First-principles data

intermediate in the aqueous cleavage of the Si-O bond of SiH2(OH)-OSiH3 (a cluster model of hydrogen silsesquioxane) by F⁻, 3 further explicit waters, etchant at 1 mol/L, associative path; at this point: adduct by ωB97M-V/SMD//B3LYP-D4 -> Si-O Wiberg bond order (bond to the leaving group) 0.51, IAO partial charge of the central Si 1.40 e, charge of the departing O atom in the intrinsic atomic orbital basis -1.02 e, Si–F Wiberg index for the newly created bond 0.44
C (Fd-3m), interstitial Si by G₀W₀@r2SCAN + r2SCAN relaxation energies (remark: a lower state may be missing; not converged with the cell's size; a charge may not be stable; the host's gap may be too narrow; not checked against measurements) -> (-1/-2) charge transition level above the VBM 5.67 eV
a-In-Zn-O (cation ratio In:Zn = 2:1), In atom (bonded to 6 O; 3.56 Å from the defect) at an O vacancy holding two H (charge +2; as one H on metal and a hydroxyl; the missing O was bonded to 4 In; nearest metals In at 2.1 Å, In at 2.2 Å, In at 2.7 Å, In at 3.1 Å and In at 3.5 Å) by LAK on r2SCAN geometries (remark: such values missed their lab check, which had only other elements; a learned potential made the glass) -> ¹¹⁵In nuclear quadrupole coupling constant (C_Q) -62 MHz
isolated neutral B–K atom pair, lowest-energy electronic solution found, vs. two non-interacting atoms by scalar-relativistic Hartree-Fock (remark: not checked against measurements) -> interaction energy ΔE<sub>int</sub> at 0.07 Å 12167.8 eV, interaction energy ΔE<sub>int</sub> at 0.1 Å 7212.0 eV, interaction energy ΔE<sub>int</sub> at 0.125 Å 5086.7 eV, interaction energy ΔE<sub>int</sub> at 0.15 Å 3780.0 eV, interaction energy ΔE<sub>int</sub> at 0.2 Å 2296.6 eV, interaction energy ΔE<sub>int</sub> at 0.25 Å 1487.8 eV